First-principles data

Q: What does HSE06@PBE give for ZnSe (zinc selenide)?
A: The theoretical smallest direct gap is 2.393 eV.
In experiments on ZnSe (F-43m), the band gap is 2.8 eV (cubic).